DFT results

one extra H2O molecule (intact or dissociated into two OH groups) in a-InGaZnO4 (cooling rate 270 K/ps), at a site beside a void where it rests at charge 0 as two hydroxyls, with O bonded to Zn at 2.00 Å, Zn at 2.06 Å, Ga at 2.11 Å, and O bonded to Zn at 2.06 Å, In at 2.11 Å; DD-PBE0 (remark: a learned potential made the glass; not checked against measurements, and a related check on crystals missed; one site in one model); ΔE(molecule → 2 OH) -0.17 eV
Si42C10O64 model of amorphous silicon oxycarbide containing 9 at.% carbon and no hydrogen, reaction Si-O + HCl → Si-Cl + H-O of one molecule with one Si-O bond, at one 1.63 Å bond picked as typical, with the attacked Si bonded to 4 O, and the leaving O to 2 Si at an angle of 134° to the bond; r2SCAN+rVV10 (remark: barely checked against measurements; the glass is a bond-switching model; probably about 0.2 eV too low, to judge by coupled cluster on molecules; the attacked bond doesn't fully break); E_TS (vs. free gas + empty glass) 1.62 eV; E_a (from the molecule's lowest state next to the bond) 0.70 eV
tetragonal HfO2 in P42/nmc with Gd at 6.25% and Si at 3.12% of the cation sites and O vacancies at 1.56% of the O sites for charge neutrality, stress-free, one quasi-random Hf29Gd2SiO63 cell; HSE06 on r2SCAN+rVV10 geometries (remark: the same calculation in r2SCAN+rVV10 missed its lab check; the tetragonal cell is distorted, and is tetragonal only on average); ΔE vs. Pca2_1 -13.4 meV per formula unit
restructured clean m-HfO2(001) after substituting 2 F for each of 2.8 O atoms per nm², reaction O(surface) + 2 HF(g) → 2 F(surface) + H2O(g), 1.05 nm² cell; r2SCAN+rVV10 (remark: not checked against measurements); average reaction energy from zero to this coverage -2.89 eV; mean ΔE_rxn from 0.9 nm⁻² up to this coverage -2.77 eV
bare Mo(110), F atom (bonded to 3 Mo of the surface; one of 2 alike) of reacted XeF2 (split into Xe (on Mo) and 2 × F (on Mo)), coverage 0.89 per nm²; r2SCAN+rVV10 (remark: other products may be lower); minimum F–Mo bond distance to the substrate 2.13 Å; longest F–Mo(surf) bond length 2.33 Å; vertical position with respect to the top non-H surface atom prior to adsorption 1.5 Å
polar orthorhombic (Pca21) ZrO2 with Al on 6.25% of the cation sites and compensating vacancies on 1.56% of the O sites, stress-free, one quasi-random Zr30Al2O63 cell, single domain, axis 1 the long one and 3 along the polarization as counted from fluorite; DFT-HSE06 (remark: not checked against measurements; functionals disagree widely); 33 component of the piezoelectric stress tensor e -0.94 C/m2
Ta (Im-3m), substitutional Sc on the Ta site at the maximum of the generalized stacking fault energy (GSFE) curve for 1/2[1-11] slip on the (110) plane; RPBE on r2SCAN geometries (remark: not checked against measurements); E_seg at the site nearest the fault plane, negative for binding -0.274 eV
gas-phase DEA reaction TeO2(OH)2 + e⁻ → TeO(OH)2 + O⁻; B2GP-PLYP-D3(BJ)//ωB97X-D3(BJ) (remark: not checked against measurements); thermodynamic threshold (T = 0 K) 0.68 eV
an isolated pair of neutral Ti and Cd atoms, lowest electronic state found, relative to the separate atoms; scalar-relativistic Hartree-Fock (remark: not checked against measurements); potential energy of interaction with the atoms 0.3 Å apart 7068.6 eV; potential energy of interaction with the atoms 0.35 Å apart 4757.4 eV; potential energy of interaction with the atoms 0.4 Å apart 3332.8 eV; potential energy of interaction with the atoms 0.45 Å apart 2407.9 eV; potential energy of interaction with the atoms 0.5 Å apart 1789.1 eV; potential energy of interaction with the atoms 0.6 Å apart 1018.6 eV
NH2NH adsorbed on Ru(0001) precovered with 1.3 (EtCp) per nm², 1.59 nm² cell; r2SCAN+rVV10//rev-vdW-DF2 (remark: the same calculation in rev-vdW-DF2 missed its lab check on clean surfaces); reaction energy of formation from gaseous NH3 and gaseous H2 0.30 eV
NaTl-type CdLi (Fd-3m), r2SCAN structure; HSE06 + Boltzmann transport with a constant mean free path (remark: the same calculation in r2SCAN missed its lab check); 295 K Hall concentration (unsigned, from the mean Hall coefficient) 9.39 ×10²² cm⁻³; ratio of Hall mobility to mean free path (in nm) at 295 K 0.660 cm²/(V s)
Ni on Pd's site in free-standing monolayer PdS2 (pentagonal); DFT-HSE06 (remark: a hybrid suits the metal reservoir poorly; not checked against measurements); formation energy when neutral (from fcc Ni and fcc Pd) 0.15 eV
2×1 reconstruction of the clean Ge(001) surface, reaction Si2H6(g) → Si2H5* + H* (dissociative adsorption) at the two atoms of one dimer (bare Ge and bare Ge), 2.56 nm² cell; transition-state theory on HSE06-D3(BJ)//r2SCAN+rVV10 (remark: r2SCAN+rVV10 missed its lab check on barriers); log10(rate/s⁻¹) per free site from the gas at 1 Torr, 300 °C 2.4; log10(rate/s⁻¹) per free site from the gas at 1 Torr, 400 °C 2.3; log10(rate/s⁻¹) per free site from the gas at 1 Torr, 500 °C 2.2; log10(k/s⁻¹) from the adsorbed state at 300 °C 7.1; log10(k/s⁻¹) from the adsorbed state at 400 °C 7.9; log10(k/s⁻¹) from the adsorbed state at 500 °C 8.4
TiBr adsorbed on Si-terminated C54-TiSi2(111) precovered with 8.8 Si per nm², 1.36 nm² cell; rev-vdW-DF2 (remark: this method missed its lab check on clean surfaces); formation energy referenced to solid Ti and gas-phase HBr and H2 -2.55 eV; adsorption energy relative to that on the clean surface (positive = destabilized) -0.10 eV
bare W(110) slab, full inhibitor layer of butanal (bound by butanal → C4H7O* + ½ H2), 1.48 nm² cell, 4.0 molecules per nm²; optB88-vdW//r2SCAN+rVV10 (remark: r2SCAN+rVV10 missed its lab check on layers' densities and losses); layer-averaged reaction energy per molecule -1.86 eV; reaction energy of putting back the most weakly held molecule -1.69 eV
gas-phase reaction BiCl2(NH2) → BiCl2 + NH2; ωB97M(2)//PBE0-D3(BJ) (remark: not checked against measurements); BDE_298 240.5 kJ/mol
GaAuMg (P-62m), r2SCAN structure; r2SCAN + spin-orbit coupling; (ρ₀λ)_a, constant mean free path 16.8 ×10⁻¹⁶ Ω m²; ρ₀λ product along c (constant mean free path approximation) 12.8 ×10⁻¹⁶ Ω m²; ρλ (constant λ, from direction-averaged σ) 15.2 ×10⁻¹⁶ Ω m²
the aqueous cleavage of the Si-O bond of Si(OH)3-OTi(OH)3 (a cluster model of a silicate of Ti) by acid hydrolysis with H3O⁺, 3 further explicit waters, etchant at 1 mol/L, associative path; PBE0-D3(BJ)/SMD//B3LYP-D4 (remark: this method missed its lab check; includes the metal's uptake of water; the metal may hold too few waters; forms with a further bridge, which can be much lower, were left out); free energy of the pre-reaction complex with respect to the isolated reactants at 25 °C 8.9 kJ/mol; Gibbs free energy of the first transition state (Si-O bond formation) relative to the separated reactants at 25 °C 62.8 kJ/mol; relative Gibbs energy of intermediate 1 (adduct, 25 °C, separated reactants = 0) 53.3 kJ/mol; G_rel of intermediate 2 (adduct, 25 °C, reference: reactants at infinite separation) 66.1 kJ/mol; G_rel of the 3rd TS (Si-O bond-breaking step, T = 25 °C, zero at isolated reactants) 72.3 kJ/mol; Gibbs free energy of the product complex relative to the separated reactants at 25 °C 30.6 kJ/mol
polar Pca2₁ phase of Hf0.5Zr0.5O2 with 6.25 cat.% Y and compensating vacancies on 1.56% of O sites, (111) film at 0% biaxial strain, one quasi-random Hf15Zr15Y2O63 cell; DFT-PBEsol (remark: not checked against measurements); lattice parameter a 5.247 Å; unit-cell dimension along the b axis 5.052 Å; unit-cell parameter c 5.091 Å
the gas-phase dissociative electron attachment e⁻ + 1,3-C4F6 → CF2CFCCF2⁻ + F, parent molecule: hexafluoro-1,3-butadiene; CCSD(T)//ωB97X-D3(BJ) (remark: not checked against measurements); thermodynamic threshold (T = 0 K) 2.25 eV
cyclo[CH(O)CH2CH2CHCHCH2CH2CH]* + O* → cyclo[CCH2CH2CH(O)CHCH2CH2CH]* + OH* on Rh(111); rev-vdW-DF2 (remark: this method missed its lab check); activation energy relative to the separately adsorbed reactants 1.07 eV
slab model of the monoclinic ZrO2 (100) surface (P21/c, free-standing, 6 cation layers), with 1 × (O added as a peroxide) on each face per 28 Å² cell; r2SCAN+rVV10 (remark: not checked against measurements; the k-mesh can miss a band edge); electron affinity from the bulk CBM, averaged over both surfaces 3.74 eV
Al(CH3)/γ-TiAl(110) (Al-terminated); r2SCAN+rVV10//rev-vdW-DF2 (remark: the same calculation in rev-vdW-DF2 missed its lab check; the slab's lower magnetic state isn't used); formation energy referenced to solid Al and gas-phase CH4 and H2 -0.33 eV
prereaction complex for the ligand exchange MoO2I2(g) + Al(CH3)2Cl(g) → MoO2ClI(g) + Al(CH3)2I(g), singlet; ωB97X-D3(BJ); Mo-I internuclear distance for the bond broken in going from reactants to products 2.57 Å; Mayer bond order of the Mo–I bond broken in the reaction 1.23; Al-Cl internuclear distance for the bond broken in going from reactants to products 2.25 Å; Mayer bond order of the Al–Cl bond broken in the reaction 0.66; Mo-Cl internuclear distance for the bond formed in going from reactants to products 2.74 Å; Mo-Cl Mayer bond order (bond formed by the reaction) 0.47